AgCdHgBSe4 [I-4], +1% uniaxial strain along [100] | evGW0@r2SCAN | computed smallest valence-to-conduction band gap at the same k-point 0.716 eV
YCo2Al2 intermetallic [I4/mmm] | MACE-MPA-0 (machine-learned potential) | formation energy from the elements -0.45 eV atom⁻¹
calcium gold silicide CaAu5Si2 [Immm], -0.5% axial strain in the [010] direction | r2SCAN | electronic DOS in a window of about ±0.2 eV centered on the Fermi energy 0.293 states/eV per atom | energy relative to the unstrained structure 0.209 meV/atom | longitudinal stress in uniaxial tension (+) or compression (−) -0.766 GPa
AuAg4 [I4/mmm] | PBEsol | formation energy from the elements -0.03 eV atom⁻¹
Sc4FeZn intermetallic [P4/mmm], at the lattice parameters of Ti4FeZn | HSE06 | electronic DOS in a window of about ±0.2 eV centered on the Fermi energy 0.320 states/eV per atom
Ti4CdAu intermetallic [Pmmn] | LDA | electronic DOS in a window of about ±0.4 eV centered on the Fermi energy 0.945 states/eV per atom
AlAsGaP [P3m1] | PBEsol+D3(BJ) | average electron effective mass 0.25 m_e
O4SiTi [Pmmm], -1% equibiaxial strain in (001) | HSE06 | computed energy band gap 2.91 eV
ZrZnPbAl [Pmmm], -2.4% biaxial strain in the (001) plane, other dimensions held | PBEsol | electronic DOS in a window of about ±0.2 eV centered on the Fermi energy 0.422 states/eV per atom | energy relative to the unstrained structure 15.59 meV/atom | average in-plane normal stress (+ tensile, − compressive) -5.385 GPa
U3RuRh2Sn3 intermetallic [P-6], +0.5% equibiaxial strain in (0001) | PBEsol | total magnetic moment per atom 0.61 Bohr magnetons per atom
SrO2 [Pnma], +1.5% biaxial strain in the (010) plane, other dimensions held | PBEsol | computed smallest valence-to-conduction band gap at the same k-point 2.844 eV
iridium nickel germanide Ir7NiGe4 [C2/m] | optPBE-vdW | formation energy from the elements -0.06 eV atom⁻¹
TaMn2Ga intermetallic [P4/mmm] | r2SCAN | cell volume per atom 13.9 Å³/atom
barium nitride Ba3N2 [P-3m1] | r2SCAN+D3(BJ)-ATM | electronic DOS in a window of about ±0.2 eV centered on the Fermi energy 0.585 states/eV per atom
HRbSe [P2_1/m] | BEEF-vdW | minimum optical phonon frequency ω_min at the Γ point (imaginary modes negative) 31.50 1/cm
MoCo5Pt6 [Immm], at 6 GPa | r2SCAN (remark: doubtful) | total magnetic moment per atom 0.84 Bohr magnetons per atom